Simulation summary

gas-phase ligand exchange between ScHCl2 and AlH3 to form ScH2Cl and AlH2Cl / collision-limit rate theory on CCSD(T)//ωB97X-D3(BJ) (remark: not checked against measurements; no saddle was found, and the real rate may be far lower; the pair may be trapped as a complex) / upper-bound log₁₀[k_∞(100 °C)/(cm³ molec⁻¹ s⁻¹)] -18.3 / upper-bound log₁₀[k_∞(200 °C)/(cm³ molec⁻¹ s⁻¹)] -16.2 / upper-bound log₁₀[k_∞(300 °C)/(cm³ molec⁻¹ s⁻¹)] -14.8 / upper-bound log₁₀[k_∞(400 °C)/(cm³ molec⁻¹ s⁻¹)] -13.8
gas-phase ligand exchange between Ti(CH3)3Br and Al(CH3)3 to form Ti(CH3)4 and Al(CH3)2Br / collision-limit rate theory on CCSD(T)//ωB97X-D3(BJ) (remark: not checked against measurements; no saddle was found, and the real rate may be far lower) / upper-bound log₁₀[k_∞(100 °C)/(cm³ molec⁻¹ s⁻¹)] -14.6 / upper-bound log₁₀[k_∞(200 °C)/(cm³ molec⁻¹ s⁻¹)] -13.5 / upper-bound log₁₀[k_∞(300 °C)/(cm³ molec⁻¹ s⁻¹)] -12.8 / upper-bound log₁₀[k_∞(400 °C)/(cm³ molec⁻¹ s⁻¹)] -12.2
gas-phase reaction Co(acac)2 + CH3OH → Co(CH3O)(acac) + Hacac, Hacac: acetylacetone (enol), acac: acetylacetonate / collision-limit rate theory on r2SCAN-D4//ωB97X-D3(BJ) (remark: the same calculation in ωB97M-V missed its lab check on rates; no saddle was found, and the real rate may be far lower) / upper-bound log₁₀[k_∞(100 °C)/(cm³ molec⁻¹ s⁻¹)] -22.5 / upper-bound log₁₀[k_∞(200 °C)/(cm³ molec⁻¹ s⁻¹)] -19.3 / upper-bound log₁₀[k_∞(300 °C)/(cm³ molec⁻¹ s⁻¹)] -17.1 / upper-bound log₁₀[k_∞(400 °C)/(cm³ molec⁻¹ s⁻¹)] -15.7
Ti(CH3O)3Br + CH3OH → Ti(CH3O)4 + HBr (gas-phase protonolysis) / collision-limit rate theory on PW6B95-D3(BJ)//ωB97X-D3(BJ) (remark: the same calculation in ωB97M-V missed its lab check on rates; no saddle was found, and the real rate may be far lower; a second search found a slower path, over a saddle) / upper-bound log₁₀[k_∞(100 °C)/(cm³ molec⁻¹ s⁻¹)] -15.3 / upper-bound log₁₀[k_∞(200 °C)/(cm³ molec⁻¹ s⁻¹)] -14.2 / upper-bound log₁₀[k_∞(300 °C)/(cm³ molec⁻¹ s⁻¹)] -13.5 / upper-bound log₁₀[k_∞(400 °C)/(cm³ molec⁻¹ s⁻¹)] -13.0
gas-phase ligand exchange between NiCl2 and In(CH3)3 to form Ni(CH3)Cl and In(CH3)2Cl / collision-limit rate theory on PBE0-D3(BJ)//ωB97X-D3(BJ) (remark: not checked against measurements; no saddle was found, and the real rate may be far lower; the pair may be trapped as a complex) / upper-bound log₁₀[k_∞(100 °C)/(cm³ molec⁻¹ s⁻¹)] -9.6 / upper-bound log₁₀[k_∞(200 °C)/(cm³ molec⁻¹ s⁻¹)] -9.5 / upper-bound log₁₀[k_∞(300 °C)/(cm³ molec⁻¹ s⁻¹)] -9.5 / upper-bound log₁₀[k_∞(400 °C)/(cm³ molec⁻¹ s⁻¹)] -9.5
gas-phase ligand exchange between ZrH3Cl and AlH3 to form ZrH4 and AlH2Cl / collision-limit rate theory on r2SCAN-D4//ωB97X-D3(BJ) (remark: not checked against measurements; no saddle was found, and the real rate may be far lower; the pair may be trapped as a complex) / upper-bound log₁₀[k_∞(100 °C)/(cm³ molec⁻¹ s⁻¹)] -18.4 / upper-bound log₁₀[k_∞(200 °C)/(cm³ molec⁻¹ s⁻¹)] -16.5 / upper-bound log₁₀[k_∞(300 °C)/(cm³ molec⁻¹ s⁻¹)] -15.2 / upper-bound log₁₀[k_∞(400 °C)/(cm³ molec⁻¹ s⁻¹)] -14.3
gas-phase ligand exchange between HfHF3 and BH3 to form HfH2F2 and BH2F / collision-limit rate theory on PW6B95-D3(BJ)//ωB97X-D3(BJ) (remark: not checked against measurements; no saddle was found, and the real rate may be far lower; the pair may be trapped as a complex) / upper-bound log₁₀[k_∞(100 °C)/(cm³ molec⁻¹ s⁻¹)] -19.4 / upper-bound log₁₀[k_∞(200 °C)/(cm³ molec⁻¹ s⁻¹)] -17.1 / upper-bound log₁₀[k_∞(300 °C)/(cm³ molec⁻¹ s⁻¹)] -15.6 / upper-bound log₁₀[k_∞(400 °C)/(cm³ molec⁻¹ s⁻¹)] -14.5
gas-phase ligand exchange between SnCl2 and Ga(CH3)3 to form Sn(CH3)Cl and Ga(CH3)2Cl / collision-limit rate theory on PBE0-D3(BJ)//ωB97X-D3(BJ) (remark: not checked against measurements; no saddle was found, and the real rate may be far lower) / upper-bound log₁₀[k_∞(100 °C)/(cm³ molec⁻¹ s⁻¹)] -10.2 / upper-bound log₁₀[k_∞(200 °C)/(cm³ molec⁻¹ s⁻¹)] -10.0 / upper-bound log₁₀[k_∞(300 °C)/(cm³ molec⁻¹ s⁻¹)] -9.9 / upper-bound log₁₀[k_∞(400 °C)/(cm³ molec⁻¹ s⁻¹)] -9.8
Hf(OH)F3 + H2O → Hf(OH)2F2 + HF (gas-phase protonolysis) / collision-limit rate theory on PBE0-D3(BJ)//ωB97X-D3(BJ) (remark: the same calculation in ωB97M-V missed its lab check on rates; no saddle was found, and the real rate may be far lower) / upper-bound log₁₀[k_∞(100 °C)/(cm³ molec⁻¹ s⁻¹)] -15.5 / upper-bound log₁₀[k_∞(200 °C)/(cm³ molec⁻¹ s⁻¹)] -14.1 / upper-bound log₁₀[k_∞(300 °C)/(cm³ molec⁻¹ s⁻¹)] -13.1 / upper-bound log₁₀[k_∞(400 °C)/(cm³ molec⁻¹ s⁻¹)] -12.4
Al(CH3)2Cl + CH3CH2OH → Al(CH3CH2O)(CH3)2 + HCl (gas-phase protonolysis) / collision-limit rate theory on r2SCAN-D4//ωB97X-D3(BJ) (remark: the same calculation in ωB97M-V missed its lab check on rates; no saddle was found, and the real rate may be far lower) / upper-bound log₁₀[k_∞(100 °C)/(cm³ molec⁻¹ s⁻¹)] -14.3 / upper-bound log₁₀[k_∞(200 °C)/(cm³ molec⁻¹ s⁻¹)] -13.4 / upper-bound log₁₀[k_∞(300 °C)/(cm³ molec⁻¹ s⁻¹)] -12.9 / upper-bound log₁₀[k_∞(400 °C)/(cm³ molec⁻¹ s⁻¹)] -12.5
gas-phase ligand exchange between SnCl2 and In(CH3)3 to form Sn(CH3)Cl and In(CH3)2Cl / collision-limit rate theory on r2SCAN-D4//ωB97X-D3(BJ) (remark: not checked against measurements; no saddle was found, and the real rate may be far lower) / upper-bound log₁₀[k_∞(100 °C)/(cm³ molec⁻¹ s⁻¹)] -9.7 / upper-bound log₁₀[k_∞(200 °C)/(cm³ molec⁻¹ s⁻¹)] -9.7 / upper-bound log₁₀[k_∞(300 °C)/(cm³ molec⁻¹ s⁻¹)] -9.7 / upper-bound log₁₀[k_∞(400 °C)/(cm³ molec⁻¹ s⁻¹)] -9.6
gas-phase ligand exchange between Ta(CH3)2F3 and Al(CH3)3 to form Ta(CH3)3F2 and Al(CH3)2F / collision-limit rate theory on r2SCAN-D4//ωB97X-D3(BJ) (remark: not checked against measurements; no saddle was found, and the real rate may be far lower) / upper-bound log₁₀[k_∞(100 °C)/(cm³ molec⁻¹ s⁻¹)] -9.5 / upper-bound log₁₀[k_∞(200 °C)/(cm³ molec⁻¹ s⁻¹)] -9.5 / upper-bound log₁₀[k_∞(300 °C)/(cm³ molec⁻¹ s⁻¹)] -9.5 / upper-bound log₁₀[k_∞(400 °C)/(cm³ molec⁻¹ s⁻¹)] -9.4
gas-phase ligand exchange between MoH(O)2Cl and BH3 to form MoH2(O)2 and BH2Cl / collision-limit rate theory on r2SCAN-D4//ωB97X-D3(BJ) (remark: not checked against measurements; no saddle was found, and the real rate may be far lower; the pair may be trapped as a complex) / upper-bound log₁₀[k_∞(100 °C)/(cm³ molec⁻¹ s⁻¹)] -17.0 / upper-bound log₁₀[k_∞(200 °C)/(cm³ molec⁻¹ s⁻¹)] -15.3 / upper-bound log₁₀[k_∞(300 °C)/(cm³ molec⁻¹ s⁻¹)] -14.2 / upper-bound log₁₀[k_∞(400 °C)/(cm³ molec⁻¹ s⁻¹)] -13.4
the gas-phase abstraction InF3 + GeH3 → InF2 + GeH3F / collision theory for hard spheres 5 Å across (remark: not checked against measurements; no saddle was found, and the real rate may be far lower) / upper-bound log₁₀[k_∞(100 °C)/(cm³ molec⁻¹ s⁻¹)] -9.5 / upper-bound log₁₀[k_∞(200 °C)/(cm³ molec⁻¹ s⁻¹)] -9.5 / upper-bound log₁₀[k_∞(300 °C)/(cm³ molec⁻¹ s⁻¹)] -9.4 / upper-bound log₁₀[k_∞(400 °C)/(cm³ molec⁻¹ s⁻¹)] -9.4
gas-phase ligand exchange between HfH3(CH3O) and BH3 to form HfH4 and BH2OCH3 / collision-limit rate theory on PW6B95-D3(BJ)//ωB97X-D3(BJ) (remark: not checked against measurements; no saddle was found, and the real rate may be far lower; the pair may be trapped as a complex) / upper-bound log₁₀[k_∞(100 °C)/(cm³ molec⁻¹ s⁻¹)] -19.0 / upper-bound log₁₀[k_∞(200 °C)/(cm³ molec⁻¹ s⁻¹)] -17.0 / upper-bound log₁₀[k_∞(300 °C)/(cm³ molec⁻¹ s⁻¹)] -15.7 / upper-bound log₁₀[k_∞(400 °C)/(cm³ molec⁻¹ s⁻¹)] -14.7
the gas-phase ligand exchange Zr(CH3)Cl3 + Al(CH3)3 → Zr(CH3)2Cl2 + Al(CH3)2Cl / collision-limit rate theory on PBE0-D3(BJ)//ωB97X-D3(BJ) (remark: not checked against measurements; no saddle was found, and the real rate may be far lower) / upper-bound log₁₀[k_∞(100 °C)/(cm³ molec⁻¹ s⁻¹)] -12.2 / upper-bound log₁₀[k_∞(200 °C)/(cm³ molec⁻¹ s⁻¹)] -11.4 / upper-bound log₁₀[k_∞(300 °C)/(cm³ molec⁻¹ s⁻¹)] -10.9 / upper-bound log₁₀[k_∞(400 °C)/(cm³ molec⁻¹ s⁻¹)] -10.5
the gas-phase abstraction NbI5 + SiCl3 → NbI4 + SiCl3I / collision theory for hard spheres 5 Å across (remark: not checked against measurements; no saddle was found, and the real rate may be far lower) / upper-bound log₁₀[k_∞(100 °C)/(cm³ molec⁻¹ s⁻¹)] -9.7 / upper-bound log₁₀[k_∞(200 °C)/(cm³ molec⁻¹ s⁻¹)] -9.6 / upper-bound log₁₀[k_∞(300 °C)/(cm³ molec⁻¹ s⁻¹)] -9.6 / upper-bound log₁₀[k_∞(400 °C)/(cm³ molec⁻¹ s⁻¹)] -9.6